Relaxed structures from a DFT study of interstitial C near the interface of SiO2 on Si3N4

They can include metastable forms and reference structures, such as a clean host or a free molecule. Learned potentials proposed many of the starting structures, and made any amorphous part.

A periodic cell (CH11N81O75Si97, charge -1, net moment 1 μB), relaxed in r2SCAN:
265
Lattice="11.3 0 0 0 11.3 0 0.0291 0.0511 25.4063" pbc="T T T"
O 6.304 10.171 0.149
O 10.505 10.715 0.248
O 9.023 5.945 0.288
N 1.838 6.525 0.334
Si 6.898 8.662 0.255
Si 3.238 9.722 0.303
O 10.444 3.503 0.351
N 10.735 7.923 0.408
Si 9.228 2.421 0.492
O 5.088 5.873 0.769
N 4.198 8.342 0.826
N 1.678 9.3 0.844
Si 6.269 4.733 1.057
N 3.786 11.14 1.082
Si 1.228 2.432 1.22
N 7.967 3.175 1.334
Si 3.574 3.908 1.337
Si 10.005 6.662 1.345
Si 5.503 10.908 1.31
C 11.237 3.819 1.463
N 6.244 1.025 1.692
N 9.231 1.062 1.703
O 2.763 2.548 1.717
N 5.155 3.531 1.73
Si 10.637 0.037 1.782
N 11.268 5.438 1.834
N 6.656 7.999 1.834
Si 1.6 6.192 1.957
N 0.614 1.158 2.171
Si 7.713 1.629 2.17
N 2.728 4.987 2.352
Si 5.041 8.411 2.386
N 7.123 5.333 2.461
Si 1.26 9.245 2.535
N 10.974 9.944 2.749
Si 5.471 2.161 2.768
N 5.186 10.046 2.818
Si 7.939 3.916 2.929
N 9.203 7.099 2.858
H 10.219 9.29 2.928
Si 3.74 11.024 2.882
Si 7.429 6.962 2.957
N 1.409 7.571 3.047
Si 10.945 4.362 3.264
N 7.006 2.538 3.532
H 3.699 6.817 3.504
N 2.344 10.215 3.473
N 4.283 1.25 3.652
N 4.439 7.475 3.7
N 9.439 3.757 3.764
Si 0.72 1.702 3.885
N 0.935 3.414 3.886
Si 2.406 4.26 3.888
H 9.743 1.872 4.146
N 10.469 1.24 4.453
N 11.197 5.912 4.527
Si 9.719 6.659 4.501
N 6.882 7.407 4.587
N 2.486 5.705 4.732
Si 1.327 6.883 4.72
N 1.966 1.122 4.933
N 3.482 3.528 4.997
Si 3.527 1.859 5.13
N 8.459 5.527 5.083
Si 1.904 10.696 5.101
Si 5.296 7.207 5.171
H 7.459 2.434 5.258
Si 9.068 4.004 5.491
N 0.344 10.37 5.663
Si 10.31 0.281 5.805
N 9.344 7.733 5.825
Si 7.848 6.834 5.916
N 8.132 2.677 5.997
Si 3.36 4.997 5.971
N 4.93 5.652 6.013
N 1.842 7.685 6.208
N 3.119 10.108 6.183
N 8.96 10.634 6.278
H 5.61 10.686 6.26
H 10.929 4.948 6.37
N 5.1 8.263 6.561
N 4.219 1.509 6.67
N 10.208 4.306 6.678
Si 3.375 8.498 6.786
Si 9.353 9.036 6.891
Si 4.36 11.091 6.897
N 10.777 0.813 7.333
N 2.308 5.149 7.362
Si 5.854 5.241 7.428
N 7.058 6.532 7.387
Si 0.395 10.602 7.382
Si 7.53 2.445 7.583
N 6.123 3.515 7.635
Si 1.837 6.769 7.737
N 7.752 9.114 7.751
Si 8.052 10.855 7.773
N 6.86 0.816 7.895
Si 6.372 8.109 7.865
N 10.803 9.244 7.946
N 1.675 0.155 8.136
Si 4.726 2.528 8.071
N 0.641 3.109 8.242
Si 10.306 3.745 8.258
N 3.19 7.655 8.304
Si 0.575 1.442 8.461
N 8.985 2.666 8.536
Si 1.999 4.026 8.622
N 4.303 10.762 8.604
N 4.949 5.521 8.833
N 3.332 3.084 8.872
N 0.598 6.919 8.938
Si 5.707 0.321 9.194
N 8.93 11.129 9.224
Si 0.282 8.582 9.312
Si 4.32 6.983 9.431
Si 2.679 10.909 9.404
N 5.641 8.111 9.466
N 10.246 4.823 9.592
H 5.281 4.939 9.594
Si 9.464 1.432 9.66
N 5.177 1.827 9.655
N 1.741 9.499 9.865
N 11.146 1.277 10.027
N 1.728 4.803 10.147
H 9.449 4.686 10.196
Si 0.264 5.711 10.2
N 6.483 10.608 10.29
Si 3.645 2.229 10.389
N 2.616 0.876 10.587
Si 8.06 11.148 10.692
Si 5.857 9.116 10.845
N 10.918 8.684 10.889
N 8.408 1.546 10.996
N 3.867 6.47 11.019
H 8.807 7.051 11.019
Si 2.936 4.984 11.337
Si 0.758 1.056 11.509
Si 1.178 9.257 11.471
N 3.701 3.449 11.682
N 11.169 6.237 11.827
Si 9.983 7.539 11.754
N 4.442 9.161 11.899
O 7.003 8.704 11.954
Si 3.746 7.62 12.3
N 0.943 10.712 12.279
N 8.649 10.732 12.269
N 2.03 8.011 12.407
Si 8.993 1.157 12.547
N 10.613 1.603 12.687
O 2.237 5.403 12.761
O 5.622 4.696 12.947
Si 1.151 6.603 12.921
Si 7.38 9.918 13.014
N 6.032 11.039 13.046
Si 4.502 3.519 13.246
N 9.607 8.151 13.315
Si 4.551 10.229 13.31
H 10.148 8.994 13.493
O 5.319 2.2 13.633
O 3.232 11.13 13.574
O 7.939 1.627 13.72
N 4.649 7.02 13.742
Si 1.649 10.783 13.81
Si 6.004 5.934 13.915
O 7.458 6.719 13.906
Si 6.425 1.113 13.988
Si 0.064 1.923 14.131
O 1.172 3.102 14.175
O 0.807 6.867 14.502
Si 8.404 7.929 14.512
O 3.58 3.771 14.609
O 0.859 0.591 14.659
O 1.465 9.443 14.688
N 7.528 9.412 14.663
N 4.801 9.511 14.892
Si 4.481 7.884 15.228
O 10.289 2.315 15.27
O 6.18 5.148 15.341
Si 2.221 3.303 15.391
Si 1.494 8.022 15.432
O 6.315 0.491 15.502
Si 6.23 10.148 15.633
O 3.009 7.602 15.808
O 9.111 7.757 15.96
O 2.409 1.897 16.249
O 5.585 7.383 16.341
O 1.512 4.378 16.439
Si 6.304 5.966 16.722
Si 10.255 2.041 16.84
O 10.462 5.761 16.838
O 0.799 8.228 16.878
O 8.739 1.611 17.133
Si 9.281 6.786 17.234
O 0.063 0.961 17.29
O 6.096 9.923 17.252
Si 1.673 0.908 17.357
Si 0.222 4.678 17.406
O 7.795 6.116 17.353
O 1.964 10.583 17.465
O 10.63 3.365 17.675
O 5.457 5.126 17.776
Si 1.214 9.258 18.072
Si 7.96 1.787 18.518
O 4.661 2.804 18.454
O 7.264 3.248 18.628
Si 5.803 10.774 18.601
O 6.824 0.694 18.656
O 2.234 1.574 18.738
O 9.659 7.512 18.656
O 11.094 9.709 18.725
O 4.356 0.174 18.79
Si 5.793 3.917 18.775
O 0.682 5.192 18.859
Si 3.787 1.646 19.174
O 2.104 8.418 19.176
Si 9.978 8.853 19.53
O 9.063 1.454 19.647
O 8.56 9.59 19.766
O 6.02 9.86 19.929
O 5.752 4.634 20.219
O 3.841 6.566 20.214
Si 0.761 5.022 20.458
Si 2.518 7.496 20.461
O 3.852 2.084 20.735
O 1.833 3.841 20.735
Si 7.362 9.881 20.833
O 1.325 6.48 20.938
O 10.608 8.76 21.041
Si 4.833 5.623 21.107
Si 8.982 1.002 21.192
O 10.638 4.595 21.172
O 7.667 0.062 21.469
O 10.25 0.084 21.596
Si 3.096 3.252 21.559
O 2.91 8.487 21.697
O 8.957 2.443 21.936
O 3.984 4.548 21.99
O 5.783 6.563 21.999
O 7.233 8.781 22.01
Si 10.85 9.975 22.117
Si 10.02 3.609 22.338
O 1.131 10.278 22.357
O 2.592 2.522 22.895
O 11.256 2.771 22.928
Si 6.798 7.469 22.866
Si 2.209 9.22 22.945
O 8.129 6.615 23.222
O 9.272 4.419 23.516
O 10.138 9.484 23.481
Si 1.32 3.078 23.703
O 1.437 4.748 23.71
O 1.29 8.149 23.758
O 3.73 6.568 24.005
O 3.244 9.822 24.053
Si 8.346 5.451 24.333
N 6.145 7.815 24.409
H 8.994 1.939 24.566
Si 2.566 5.556 24.564
O 6.966 4.817 24.925
O 1.287 2.191 25.043
Si 9.983 9.352 25.079
O 3.335 4.275 25.193
Si 4.762 7.146 25.158
Si 1.091 8.023 25.353
O 8.471 8.964 25.386

A periodic cell (CH11N81O75Si97, charge -1, net moment 1 μB), relaxed in r2SCAN:
265
Lattice="11.3 0 0 0 11.3 0 0.0291 0.0511 25.4063" pbc="T T T"
Si 9.658 2.895 0.137
O 6.243 10.154 0.154
N 1.69 6.453 0.316
Si 6.827 8.645 0.281
Si 3.17 9.759 0.314
N 10.643 7.908 0.425
O 10.312 10.657 0.377
O 8.679 6.206 0.603
O 11.183 3.195 0.715
N 1.61 9.29 0.83
N 4.123 8.412 0.863
Si 1.008 2.037 0.993
O 4.823 6.014 0.971
N 3.727 11.179 1.077
Si 5.924 4.879 1.296
Si 5.478 10.986 1.275
N 8.462 2.964 1.351
Si 3.343 3.782 1.38
N 6.204 1.143 1.526
Si 9.908 6.75 1.507
O 2.43 2.478 1.664
N 4.942 3.565 1.867
Si 1.428 6.146 1.949
N 6.595 7.988 1.874
N 11.083 5.588 2.016
Si 10.356 11.128 1.973
Si 7.804 1.483 2.083
N 0.365 1.022 2.193
N 2.571 4.947 2.337
N 8.841 0.286 2.426
Si 5.003 8.48 2.406
N 7.044 5.27 2.548
Si 1.254 9.218 2.541
Si 5.503 2.174 2.725
Si 8.015 3.845 2.782
N 5.176 10.123 2.8
N 10.973 9.779 2.855
Si 3.716 11.066 2.871
Si 7.357 6.941 3.015
N 9.097 7.181 3.021
N 1.452 7.564 3.056
H 10.262 9.115 3.133
N 7.049 2.542 3.385
Si 10.902 4.672 3.463
H 3.554 7.004 3.499
N 2.329 10.232 3.47
N 4.26 1.292 3.637
N 9.432 3.918 3.749
N 4.371 7.551 3.726
H 9.609 1.2 3.813
Si 0.557 1.76 3.821
N 0.792 3.484 3.775
Si 2.296 4.28 3.879
N 10.35 1.367 4.521
Si 9.62 6.737 4.629
N 6.788 7.384 4.646
N 2.397 5.718 4.741
N 11.135 6.038 4.672
Si 1.309 6.958 4.716
N 1.864 1.181 4.868
N 3.355 3.548 5.01
Si 3.445 1.883 5.084
Si 1.826 10.751 5.059
H 7.371 2.451 5.195
N 8.432 5.562 5.234
Si 5.2 7.235 5.191
Si 8.999 3.99 5.45
N 0.286 10.4 5.687
Si 10.241 0.325 5.798
N 9.225 7.789 5.939
N 7.996 2.717 5.971
Si 3.266 5.009 5.968
Si 7.745 6.85 5.992
N 4.823 5.686 6.052
N 1.809 7.729 6.222
N 3.027 10.171 6.205
H 10.907 4.865 6.325
N 8.886 10.691 6.312
H 5.521 10.707 6.381
N 10.201 4.198 6.619
N 5.017 8.306 6.588
N 4.116 1.552 6.673
Si 3.302 8.557 6.799
Si 4.246 11.148 6.934
Si 9.254 9.104 6.951
N 10.718 0.861 7.328
N 2.227 5.183 7.382
Si 0.336 10.644 7.381
Si 5.743 5.285 7.462
N 6.946 6.574 7.462
Si 7.425 2.502 7.555
N 6.019 3.558 7.676
Si 1.782 6.811 7.741
N 7.646 9.187 7.798
Si 7.94 10.918 7.762
N 6.753 0.88 7.926
Si 6.276 8.162 7.883
N 10.73 9.312 7.996
Si 4.633 2.552 8.075
N 1.608 0.205 8.164
Si 10.23 3.782 8.233
N 0.564 3.152 8.317
N 3.118 7.707 8.334
Si 0.508 1.489 8.43
N 8.887 2.724 8.527
Si 1.928 4.072 8.641
N 4.194 10.84 8.675
N 3.235 3.096 8.886
N 4.839 5.55 8.874
N 0.554 6.966 8.967
Si 5.628 0.371 9.232
N 8.833 11.195 9.209
Si 0.224 8.621 9.325
Si 2.586 10.965 9.436
Si 4.243 7.031 9.453
N 5.56 8.164 9.494
Si 9.374 1.484 9.618
N 10.2 4.855 9.581
H 5.208 4.992 9.635
N 5.064 1.857 9.706
N 1.69 9.55 9.895
N 11.063 1.26 9.998
H 9.308 4.931 10.048
N 1.682 4.832 10.184
Si 0.218 5.739 10.21
N 6.423 10.666 10.328
Si 3.547 2.301 10.412
N 2.403 0.991 10.683
Si 8.013 11.195 10.693
N 10.898 8.7 10.922
Si 5.828 9.152 10.863
N 8.416 1.59 11.031
N 3.829 6.503 11.054
H 8.784 7.073 11.06
Si 0.648 0.849 11.384
Si 2.904 5.023 11.364
Si 1.175 9.211 11.491
N 3.688 3.49 11.699
Si 9.969 7.553 11.784
N 11.143 6.249 11.855
O 7.006 8.732 11.943
N 4.435 9.19 11.948
N 8.686 10.736 12.233
Si 3.75 7.639 12.337
N 0.967 10.672 12.311
N 2.02 8.001 12.428
Si 9.083 1.14 12.519
N 10.775 1.56 12.621
O 2.208 5.397 12.802
O 5.671 4.754 12.878
Si 1.132 6.602 12.951
Si 7.425 9.921 13.012
N 6.083 11.051 13.073
Si 4.602 3.541 13.201
N 9.635 8.18 13.342
Si 4.595 10.249 13.353
H 10.184 9.016 13.514
O 5.493 2.255 13.553
O 3.262 11.155 13.591
O 8.089 1.575 13.756
N 4.678 7.038 13.753
Si 1.701 10.732 13.843
Si 6.049 5.964 13.887
O 7.495 6.761 13.899
Si 6.532 1.126 13.992
O 1.384 2.897 14.02
Si 0.162 1.852 14.128
O 0.831 6.867 14.539
Si 8.444 7.95 14.543
O 3.701 3.731 14.58
O 0.843 0.487 14.692
O 1.58 9.395 14.709
N 7.58 9.436 14.666
N 4.846 9.524 14.926
O 10.419 2.354 15.234
Si 2.338 3.211 15.305
O 6.244 5.135 15.283
Si 4.54 7.885 15.254
O 6.374 0.516 15.509
Si 1.559 7.987 15.48
Si 6.292 10.166 15.646
O 3.076 7.564 15.846
O 9.16 7.766 15.981
O 2.495 1.834 16.212
O 1.534 4.309 16.225
O 5.676 7.362 16.321
Si 6.389 5.931 16.68
Si 10.345 2.059 16.82
O 10.577 5.775 16.803
O 0.856 8.217 16.909
O 8.831 1.611 17.081
Si 9.364 6.755 17.227
O 0.154 0.991 17.288
Si 0.344 4.663 17.293
O 7.89 6.05 17.295
O 6.2 9.888 17.251
Si 1.763 0.889 17.373
O 2 10.561 17.496
O 10.704 3.396 17.628
O 5.54 5.08 17.714
Si 1.265 9.233 18.122
O 4.77 2.773 18.391
Si 8.048 1.748 18.48
O 6.915 0.653 18.618
O 7.362 3.212 18.593
Si 5.904 10.725 18.614
O 4.452 0.125 18.735
O 2.363 1.563 18.725
Si 5.894 3.892 18.734
O 1.035 5.117 18.665
O 9.735 7.437 18.663
O 11.138 9.648 18.78
Si 3.929 1.608 19.14
O 2.183 8.399 19.196
O 9.148 1.377 19.594
Si 10.036 8.758 19.582
O 8.603 9.461 19.815
O 6.096 9.82 19.948
O 5.872 4.65 20.153
O 3.921 6.522 20.173
Si 1.044 4.884 20.263
Si 2.596 7.435 20.459
O 2.17 3.781 20.613
O 4.106 2.014 20.695
O 10.926 4.27 20.781
O 1.416 6.365 20.839
Si 7.421 9.798 20.892
Si 9.08 0.899 21.14
Si 4.945 5.612 21.07
O 10.662 8.627 21.085
Si 3.365 3.19 21.533
O 10.327 11.248 21.48
O 7.744 11.307 21.453
O 2.943 8.376 21.738
O 9.174 2.337 21.882
Si 10.404 3.388 22.049
O 4.198 4.503 21.99
O 5.817 6.604 21.959
O 7.287 8.733 22.101
Si 10.905 9.885 22.127
O 1.185 10.206 22.306
O 0.293 2.499 22.661
O 2.896 2.44 22.862
Si 6.777 7.425 22.958
Si 2.222 9.148 22.96
O 9.914 4.509 23.101
O 7.993 6.451 23.403
O 10.182 9.515 23.512
Si 1.541 2.843 23.622
O 1.506 4.532 23.673
O 1.252 8.12 23.762
O 3.645 6.517 24.055
O 3.227 9.795 24.059
C 9.283 4.211 24.275
N 6.03 7.78 24.458
Si 2.49 5.469 24.593
Si 8.095 5.481 24.718
O 1.461 1.791 24.853
H 9.687 1.585 24.969
Si 9.885 9.329 25.098
O 3.305 4.221 25.237
O 6.697 4.824 25.24
Si 4.617 7.186 25.215
O 8.357 8.909 25.215
Si 1 7.998 25.358

A periodic cell (CH11N81O75Si97, charge +1, net moment 1 μB), relaxed in r2SCAN:
265
Lattice="11.3 0 0 0 11.3 0 0.0291 0.0511 25.4063" pbc="T T T"
O 8.611 6.27 0.13
O 6.053 10.098 0.07
N 10.522 8.132 0.23
Si 6.817 8.664 0.175
Si 3.19 9.685 0.335
O 10.569 10.771 0.262
N 1.282 6.356 0.441
Si 9.595 2.233 0.659
O 5.039 5.845 0.73
O 11.055 2.898 0.907
N 4.1 8.274 0.886
N 1.642 9.224 0.912
Si 6.181 4.715 1.011
C 11.238 5.745 0.994
Si 1.157 2.027 1.069
Si 9.781 6.855 1.075
N 3.718 11.123 1.119
N 8.294 3.099 1.296
Si 3.538 3.836 1.32
Si 5.457 10.908 1.292
N 6.294 0.986 1.637
N 5.135 3.428 1.626
O 2.525 2.627 1.706
N 9.264 0.867 1.833
N 6.626 7.98 1.775
Si 10.647 11.169 1.881
Si 7.783 1.586 2.098
N 0.348 5.141 2.135
N 0.722 0.887 2.238
Si 1.77 6.156 2.168
N 3.006 5.021 2.421
N 7.123 5.257 2.376
Si 5.032 8.403 2.394
Si 1.285 9.193 2.617
Si 5.532 2.127 2.718
Si 8.062 3.889 2.819
N 9.17 7.07 2.753
N 10.961 9.772 2.813
N 5.183 10.04 2.81
Si 7.387 6.906 2.886
H 10.226 9.082 2.928
Si 3.734 11.005 2.909
N 1.476 7.548 3.145
N 7.077 2.545 3.419
H 3.845 6.678 3.437
N 2.377 10.157 3.538
N 4.308 1.259 3.625
Si 11.071 4.493 3.594
N 9.544 3.781 3.744
N 4.416 7.468 3.706
Si 0.78 1.635 3.881
N 0.991 3.35 3.874
Si 2.49 4.194 3.881
H 9.796 1.846 4.099
N 10.516 1.233 4.45
Si 9.673 6.7 4.417
N 6.857 7.371 4.533
N 11.169 5.97 4.617
N 2.416 5.62 4.763
Si 1.357 6.883 4.8
N 2.019 1.083 4.956
N 3.528 3.498 5.034
N 8.45 5.532 4.999
Si 3.575 1.828 5.143
Si 1.931 10.664 5.147
H 7.462 2.416 5.204
Si 5.288 7.195 5.167
Si 9.037 4.017 5.467
N 0.355 10.354 5.678
Si 10.312 0.263 5.782
N 9.308 7.754 5.761
Si 7.83 6.82 5.865
N 8.105 2.683 5.959
Si 3.35 4.968 5.995
N 4.908 5.65 6.016
N 1.878 7.663 6.257
N 3.121 10.087 6.256
N 8.948 10.639 6.261
H 5.596 10.63 6.419
H 10.675 5.199 6.495
N 5.114 8.242 6.566
N 4.227 1.484 6.703
N 10.091 4.405 6.72
Si 3.402 8.477 6.829
Si 9.334 9.036 6.859
Si 4.331 11.081 6.986
N 10.763 0.812 7.309
N 2.33 5.143 7.4
Si 5.847 5.231 7.422
N 7.069 6.509 7.351
Si 0.381 10.597 7.393
Si 7.504 2.444 7.553
N 6.098 3.501 7.638
N 7.753 9.106 7.732
Si 1.868 6.758 7.791
Si 8.029 10.848 7.757
N 6.842 0.824 7.92
Si 6.391 8.084 7.859
N 10.784 9.231 7.94
N 1.663 0.177 8.142
Si 4.709 2.517 8.102
N 0.599 3.141 8.228
Si 10.262 3.782 8.271
Si 0.562 1.471 8.397
N 3.217 7.65 8.351
N 8.963 2.672 8.502
Si 1.978 4.023 8.642
N 4.254 10.801 8.71
N 4.972 5.508 8.847
N 3.289 3.046 8.886
N 0.606 6.908 8.964
Si 5.704 0.336 9.246
N 8.93 11.123 9.192
Si 0.249 8.568 9.312
Si 2.622 10.933 9.441
Si 4.358 6.972 9.458
N 5.682 8.099 9.469
Si 9.442 1.428 9.592
N 10.241 4.816 9.633
H 5.34 4.939 9.603
N 5.135 1.828 9.715
N 1.705 9.517 9.865
N 11.128 1.258 9.963
N 1.729 4.785 10.178
H 9.411 4.754 10.206
Si 0.268 5.7 10.237
N 6.517 10.607 10.29
Si 3.601 2.263 10.431
N 2.446 0.959 10.672
Si 8.098 11.14 10.682
Si 5.905 9.107 10.848
N 10.913 8.655 10.9
N 8.468 1.547 10.978
N 3.896 6.464 11.04
H 8.811 7.01 11.074
Si 0.677 0.843 11.375
Si 2.955 4.992 11.361
Si 1.187 9.189 11.471
N 3.701 3.45 11.717
Si 9.988 7.513 11.794
N 11.189 6.225 11.863
O 7.071 8.72 11.945
N 4.491 9.163 11.895
N 8.739 10.732 12.244
Si 3.786 7.626 12.315
N 0.962 10.657 12.276
N 2.057 7.991 12.396
Si 9.109 1.151 12.496
N 10.81 1.587 12.588
O 2.261 5.393 12.787
O 5.627 4.739 12.942
Si 1.18 6.592 12.948
Si 7.456 9.931 13.01
N 6.111 11.063 13.018
Si 4.554 3.531 13.265
N 9.637 8.143 13.348
Si 4.628 10.25 13.297
H 10.213 8.956 13.547
O 3.28 11.137 13.498
O 5.437 2.24 13.599
O 8.071 1.624 13.675
N 4.668 7.054 13.757
Si 1.723 10.747 13.798
Si 6.022 5.961 13.929
O 7.473 6.745 13.918
Si 6.534 1.14 13.955
Si 0.139 1.893 14.126
O 1.22 3.084 14.171
O 0.868 6.867 14.525
Si 8.424 7.943 14.541
O 0.934 0.565 14.624
O 3.626 3.74 14.624
O 1.555 9.42 14.674
N 7.578 9.444 14.659
N 4.853 9.561 14.885
O 10.276 2.21 15.18
Si 4.53 7.934 15.241
O 6.186 5.166 15.346
Si 2.258 3.304 15.412
O 6.407 0.532 15.469
Si 1.554 8.017 15.462
Si 6.289 10.195 15.634
O 3.072 7.632 15.855
O 9.11 7.793 15.994
O 2.411 1.89 16.249
O 5.672 7.442 16.314
O 1.535 4.387 16.438
Si 6.332 6.001 16.72
Si 10.224 2.027 16.778
O 10.499 5.804 16.8
O 0.809 8.243 16.869
O 8.709 1.638 17.114
O 0.045 0.972 17.25
Si 9.303 6.792 17.242
O 6.137 9.986 17.248
O 7.826 6.1 17.347
Si 1.653 0.919 17.362
Si 0.216 4.687 17.377
O 10.595 3.383 17.54
O 1.938 10.597 17.47
O 5.425 5.224 17.77
Si 1.158 9.289 18.068
O 4.609 2.866 18.359
Si 7.924 1.873 18.496
O 7.207 3.324 18.561
Si 5.807 10.831 18.597
O 4.35 0.225 18.725
O 6.815 0.759 18.679
O 2.207 1.598 18.734
Si 5.732 3.977 18.73
O 9.681 7.493 18.674
O 11.014 9.745 18.657
O 0.582 5.143 18.875
Si 3.777 1.693 19.11
O 1.986 8.456 19.217
Si 9.954 8.866 19.51
O 9.008 1.62 19.661
O 8.515 9.551 19.755
O 5.997 9.924 19.935
O 3.68 6.541 20.115
O 5.652 4.661 20.194
Si 0.677 4.991 20.475
Si 2.394 7.484 20.458
O 3.881 2.153 20.662
O 1.767 3.819 20.713
Si 7.344 9.883 20.834
O 1.209 6.463 20.95
Si 4.692 5.651 21.033
O 10.627 8.835 21.009
Si 8.971 1.064 21.172
O 10.604 4.545 21.27
O 10.32 0.2 21.427
O 7.719 0.047 21.47
Si 3.066 3.268 21.494
O 2.826 8.419 21.732
O 5.517 6.685 21.938
O 8.904 2.446 22.031
O 3.879 4.597 21.972
O 7.178 8.762 22.002
Si 10.852 10.1 22.026
O 1.127 10.304 22.379
Si 9.997 3.574 22.451
O 2.6 2.481 22.805
Si 6.651 7.438 22.785
O 11.203 2.651 23.014
O 7.866 6.384 23.019
Si 2.157 9.201 22.964
O 10.023 9.749 23.37
Si 1.333 2.898 23.674
O 9.333 4.415 23.688
O 1.304 4.597 23.755
O 1.22 8.152 23.805
O 3.189 9.779 24.093
O 3.423 6.621 24.212
Si 8.182 5.396 24.267
N 6.047 7.762 24.368
Si 2.336 5.481 24.612
H 9.439 1.827 24.693
O 1.516 1.873 24.917
O 6.889 4.636 24.914
Si 9.849 9.576 24.948
O 3.216 4.28 25.218
Si 4.668 7.135 25.175
O 8.318 9.235 25.252
Si 0.895 8.102 25.372
